Computed values

When ScLa4Te5 (space group No. 139) is calculated with r2SCAN+rVV10, the wavelength at the reflectance minimum is 520 nm and the minimum reflectance of the dip is 16 %.

When HfNb15 (space group Pm-3m) is calculated with r²SCAN, the compression modulus is 168 GPa.

We ran r2SCAN+rVV10 on ReCs3Cl8 (space group No. 186) and found that its minimum rhenium–chlorine bond distance d_min is 2.33 angstrom and its minimum cesium–chlorine bond distance d_min is 3.19 angstrom.

We ran r2SCAN+rVV10 shifted to the HSE06 gap on PuBiK2Se4 (space group No. 10) and found that its index of refraction at 589 nm almost perpendicular to the ab-plane is 2.48, its refractive index at 589 nm for light polarized at 6° to a is 2.73 and its n (E ∥ b, λ = 589 nm) is 2.92.

When KCuCoSe3 (space group P21/m) is calculated with r²SCAN, the electronic DOS at the Fermi energy is 0.50 per eV per atom.

We ran r²SCAN on RhRu4Ta5 (space group No. 123) and found that its DOS(EF) (with SOC) is 0.77 per eV per atom and its E_coh (SOC) is 7.10 eV per atom.

We ran r²SCAN on SnIn7Ba2 (space group No. 115) (remark: metallic, and in good metals electrons carry most of the heat) and found that its B/G ratio is 2.49, its longitudinal sound velocity is 3.08 km/s, its transverse speed of sound is 1.58 km/s, its average sound speed v_avg is 1.76 km/s, its θD is 168 K and its glass limit of κ_lat is 0.35 W m-1 K-1.

We ran r²SCAN on BaGaF6 (space group R-3m) and found that its imaginary part of the interband dielectric function at 3 eV is 0.17 and its imaginary part of the interband dielectric function at 5 eV is 0.00.

When the 151Eu Mössbauer spectrum of Fr2NaEuBr6 (space group Fm-3m) is calculated with r2SCAN+rVV10, the δ(Eu) relative to EuF3 is -0.9 mm/s.

When Sn2TlCsCl6 (space group No. 15) is calculated with r2SCAN+rVV10, the principal EFG component Vzz at the Sn site is -17.5 ×10²¹ V/m² and the Sn quadrupolar asymmetry parameter ηQ is 0.14.

When ScNiPdGa (space group F-43m) is calculated with r²SCAN, the n(Sc 3d) per atom summed over filled states is 1.9, the centroid of the occupied Sc 3d PDOS (EF = 0) is -2.65 eV, the n(Ni 3d) per atom summed over filled states is 8.9, the centroid of the occupied Ni 3d PDOS (EF = 0) is -1.81 eV, the n(Pd 4d) per atom summed over filled states is 9.2 and the centroid of the occupied Pd 4d PDOS (EF = 0) is -3.85 eV.

We ran r2SCAN+rVV10 on Ag2TeS (space group P1) and found that its minimum silver–sulfur bond distance d_min is 2.42 angstrom and its minimum tellurium–sulfur bond distance d_min is 2.47 angstrom.